DFT results

B3P2As in I-4m2, ε_[100] = +1%, uniaxial
functional: r2SCAN meta-GGA
remark: without LO-TO splitting
highest Γ-point phonon frequency: 787 cm-1